According to r²SCAN, an O atom (of a hydroxyl; neighbours Zn at 2.00 Å (which has 4 O), Zn at 2.11 Å (4 O), Zn at 2.14 Å (4 O); H at 0.972 Å; 0.97 Å from the defect) at interstitial H (charge +1; as a hydroxyl; nearest metals Zn at 2.4 Å, Zn at 2.5 Å, Zn at 2.5 Å, Zn at 2.6 Å and Zn at 2.6 Å) in amorphous Ga-Zn mixed oxide with a molar Ga-to-Zn ratio of 1:5 (remark: not checked against measurements; a learned potential made the glass; without the cell's charged background, about 0.2 eV higher per unit of positive charge; with the core hole its sign may differ) has an initial-state O 1s binding energy relative to the average for oxygen in the defect-free film of 0.85 eV and a defect-induced initial-state shift in the O 1s binding energy of the same atom of 1.09 eV.

At the PBEsol with a finer k-mesh on r²SCAN+rVV10 geometries level, an orthorhombic (Pca2_1) Hf0.5Zr0.5O2(001) ferroelectric capacitor with Mo(110) electrodes at zero bias (8 cation planes thick, ordered alloy, bcc Mo strained to fit the film, abrupt single-domain model, polarization counted from cubic fluorite, with La in place of all the outermost cations and 1/2 O removed for each outermost cation at its top interface, at the top electrode) (remark: the same calculation in r2SCAN+rVV10 missed its lab check; includes any change in the interface's bonding) shows a change in electron Schottky barrier height on polarization reversal (P away from minus toward the electrode) of 0.68 eV.

According to r²SCAN+rVV10, monoclinic (P21/c) Hf0.5Zr0.5O2 with Er on 6.25% of the cation sites and compensating vacancies on 1.56% of the O sites (stress-free, one quasi-random Hf15Zr15Er2O63 cell) has a theoretical density of 7.969 g/cm3 and an effective IR-active phonon frequency of 345 1/cm.

According to RPBE + Boltzmann transport, B2 ruthenium aluminide (remark: the same calculation in r2SCAN missed its lab check) has an intrinsic (phonon-limited) resistivity ρ at 295 K of 7.25 μΩ-cm, an intrinsic (phonon-limited) resistivity ρ at 373 K of 9.37 μΩ-cm and an intrinsic (phonon-limited) resistivity ρ at 673 K of 17.3 μΩ-cm.

According to HSE06 on r²SCAN geometries, an O atom (neighbours Ga at 1.81 Å (which has 4 O), Zn at 1.94 Å (4 O), Ga at 1.98 Å (4 O); 2.94 Å from the defect) at an O vacancy (charge 0; the missing O was bonded to 1 In, 1 Ga and 2 Zn; nearest metals Ga at 1.6 Å, Zn at 1.7 Å, In at 2.4 Å, Zn at 2.6 Å and Zn at 3.3 Å) in amorphous In-Ga-Zn oxide (In:Ga:Zn = 1:1:4) (remark: such values missed their lab check; a learned potential made the glass) has a ¹⁷O quadrupolar coupling constant C_Q of 5.03 MHz and an asymmetry parameter η of the electric field gradient tensor of 0.34.

According to scalar-relativistic r²SCAN, an isolated neutral He–Cu atom pair (lowest electronic state found, interaction energy divided by the bare nuclear Coulomb repulsion) (remark: not checked against measurements) has a screening function at an interatomic distance of 0.6 Å of 0.0504, a screening function at an interatomic distance of 0.7 Å of 0.0346, a screening function at an interatomic distance of 0.8 Å of 0.0234, a screening function at an interatomic distance of 0.9 Å of 0.0154, a screening function at an interatomic distance of 1 Å of 0.0101 and a screening function at an interatomic distance of 1.1 Å of 0.00656.

At the optB88-vdW//r²SCAN+rVV10 level, the reaction [C4H10O3P]* + Mo(cht)(CO)3 → [C4H10O3P]Mo(cht)(CO)2* + CO (Mo(cht)(CO)3 = tricarbonyl(cycloheptatriene)molybdenum) at a full inhibitor layer of butylphosphonic acid (bound by BuPO3H2 → PC4H10O3* + ½ H2; 5.6 per nm²) on TiN(100) (clean surface) (1.78 nm² surface unit cell) (remark: not checked against measurements; a structure isn't fully relaxed; from a constrained structure, not a true saddle) shows an E_TS relative to the separated reactants of 9.03 eV and a ΔE‡ (from the adsorbed state) of 9.60 eV.

According to r²SCAN+rVV10//rev-vdW-DF2, the CH2C(O)CHC(CH2)O* + O* → CH2C(O)CHC(CH)O* + OH* step on the (111) surface of Mo (remark: not checked against measurements) has a surface reaction energy ΔE, each adsorbate in its own cell of 0.64 eV.

According to r²SCAN+rVV10, the reaction H(g) → H(surface) on H/Pt(111) with 11.2 H atoms nm⁻² adsorbed on the originally clean surface (surface unit cell of 0.80 nm²) (remark: this method missed its lab check; r2SCAN+rVV10's magnetism here may be an artefact) has an average reaction energy from zero to this coverage of -2.84 eV.

According to r²SCAN+rVV10, a free-standing (100) slab of tetragonal (P42/nmc) ZrO2 with 8 cation layers (orientation given for a 3.6 × 3.6 × 5.2 Å bulk cell, each surface carrying 4 adsorbed H2O per 37 Å²) (remark: not checked against measurements) has an interlayer spacing between cation layers 1 and 2 (numbered from the surface, averaged over both faces) of 1.619 Å, an interlayer spacing between cation layers 2 and 3 (numbered from the surface, averaged over both faces) of 1.916 Å, an interlayer spacing between cation layers 3 and 4 (numbered from the surface, averaged over both faces) of 1.716 Å and an interlayer spacing between cation layers 4 and 5 (numbered from the surface, averaged over both faces) of 1.876 Å.

At the transition-state theory on optB88-vdW//r²SCAN+rVV10 level, the reaction N-H* + SiH3Cl → N-SiH3* + HCl on a-Si2N2O (NH2: 1.7 nm⁻², OH: 3.4 nm⁻², NH: 3.4 nm⁻²) (1.18 nm² periodic slab, gas held at 10 Pa) (remark: r2SCAN+rVV10 missed its lab check on sticking probabilities; its edge-sharing tetrahedra may be unusually reactive; one patch of a glass that a learned potential made; the saddle may be that of another motion; the slab has a lower form) shows a log10(k/s⁻¹) from the adsorbed state at 250 °C of 4.7.

According to RPBE, diffusion of the Al vacancy along the coincidence interface of NiAl(110) with bcc Ta(110) (matched at 2:3 surface cells, rotated by 0°, Ta strained by 0.1% and 0.1%) (remark: the same calculation in r2SCAN missed its lab check; an idealized interface) has a migration barrier along [001] of 1.57 eV, a migration barrier along [1-10] of 1.81 eV, a lowest-direction migration energy relative to bulk of -0.07 eV and a migration barrier in the easiest direction minus the bulk's, plus the segregation energy of -0.28 eV.